Compound	Case	Theory	Remark	Result
Hf-alloyed SrTiO$_{3}$ perovskite with 1 Hf on the Ti sublattice per 4 formula units	(001)-oriented film under +3% biaxial strain, space group P2	r²SCAN+rVV10	not checked against measurements; for one orientation of the dopants	share of O in the valence band edge 0.96; share of Ti in the conduction band edge 0.84; share of Hf in the conduction band edge 0.07; share of O in the conduction band edge 0.06
TiO$_{2}$ in the rutile structure	P42/mnm phase, (101) film, biaxial strain of 0%	r²SCAN+rVV10	not checked against measurements	share of O in the valence band edge 0.97; share of Ti in the conduction band edge 0.96
NaCl-type SrO–BaO superlattice with (001) orientation	period: 2 + 1 cation planes, stress: zero, space group: I4/mmm	r²SCAN+rVV10	not checked against measurements	share of O in the valence band edge 0.84; share of Ba in the valence band edge 0.15; share of Sr in the conduction band edge 0.65; share of Ba in the conduction band edge 0.33
rutile TiO$_{2}$ with 1 Ti replaced by Ca and 1 oxygen vacancy in a supercell of 12 formula units	most stable of the arrangements considered, mechanically free, symmetry Pm	r²SCAN+rVV10	not checked against measurements; the rutile cell is partly reconstructed; the rutile cell can't hold a distortion that may lower it	share of O in the valence band edge 0.97; share of Ti in the conduction band edge 0.95; share of O in the conduction band edge 0.05
TiO$_{2}$ in the rutile structure	strained (001) film, lattice-matched in plane to RhO$_{2}$, P42/mnm structure	r²SCAN+rVV10	not checked against measurements	share of O in the valence band edge 1; share of Ti in the conduction band edge 0.97
anatase TiO2 with 1 Ga for Ti and 1 Cl for O in 16 formula units	lowest arrangement found, stress-free, space group P1	r²SCAN+rVV10	not checked against measurements	share of O in the valence band edge 0.96; share of Ti in the conduction band edge 0.97